Simulation summary

ZrTiC2 in C2/m by PET-OMAD-S (machine-learned potential) → atomic volume 11.4 Å³ per atom
FeSi-type RuSi by r2SCAN → atomic volume 13.1 Å³ per atom